## Ba3SiSe2S2O in Cm
HSE results
remark: doubtful: it includes the strain energy of another functional's geometry
energy of mixing from Ba3SiS4O and Ba3SiSe4O in the R3m structure: -6.042 meV/atom

## HfPtSe6Ti in P3m1
rVV10 results
bulk modulus: 41 GPa